MgNiO2 (space group R-3m), neutral Ni vacancy by r2SCAN+U -> vacancy-induced Δμ$_{tot}$ 4 μ_B
Al2VO4 (space group Imma), neutral V vacancy by r2SCAN+U -> vacancy-induced Δμ$_{tot}$ 1 μ_B
L21 Pd$_2$MnAl, neutral Va$_{\mathrm{Mn}}$ defect by r²SCAN -> vacancy-induced Δμ$_{tot}$ -4.02 μ_B
intermetallic LaAuAl (space group #62), neutral Va$_{\mathrm{La}}$ defect by r²SCAN -> vacancy-induced Δμ$_{tot}$ 0.00 μ_B
intermetallic SrMg$_2$Au (space group #63), neutral Va$_{\mathrm{Mg}}$ defect by r²SCAN -> vacancy-induced Δμ$_{tot}$ 0.00 μ_B
Pb$_2$SiSe$_4$ (space group #14), neutral Va$_{\mathrm{Se}}$ defect by r2SCAN+rVV10 -> vacancy-induced Δμ$_{tot}$ 0.00 μ_B
ZrSi2O6 (space group C2/c), neutral O vacancy by r²SCAN -> vacancy-induced Δμ$_{tot}$ 0.00 μ_B
Tl3Cu3Ta2S8 (space group C2), neutral S vacancy by r²SCAN -> vacancy-induced Δμ$_{tot}$ 0.00 μ_B
Ba6YO7 (space group R-3), neutral O vacancy by r2SCAN+rVV10 -> vacancy-induced Δμ$_{tot}$ 0.00 μ_B
potassium silver vanadium selenide (K$_2$AgVSe$_4$) (space group #70), neutral Va$_{\mathrm{Ag}}$ defect by r2SCAN+rVV10 -> vacancy-induced Δμ$_{tot}$ 0.00 μ_B
Cd4Te3Se (space group Pmm2), neutral Cd vacancy by r2SCAN+rVV10 -> vacancy-induced Δμ$_{tot}$ 0.00 μ_B
Cu3Ta7O19 (space group P63/m), neutral O vacancy by r²SCAN -> vacancy-induced Δμ$_{tot}$ 0.00 μ_B
magnesium ruthenium oxide (Mg$_3$RuO$_6$) (space group #148), neutral Va$_{\mathrm{O}}$ defect by r²SCAN -> vacancy-induced Δμ$_{tot}$ 2 μ_B
In$_4$GeTe$_4$ (space group #82), neutral Va$_{\mathrm{Te}}$ defect by r2SCAN+rVV10 -> vacancy-induced Δμ$_{tot}$ 0.00 μ_B
BiSbTe3 (space group P2/m), neutral Te vacancy by r2SCAN+rVV10 -> vacancy-induced Δμ$_{tot}$ 0.00 μ_B
Ta$_6$Nb$_3$Te$_2$S$_3$ (space group #11), neutral Va$_{\mathrm{S}}$ defect by r²SCAN -> vacancy-induced Δμ$_{tot}$ 0.00 μ_B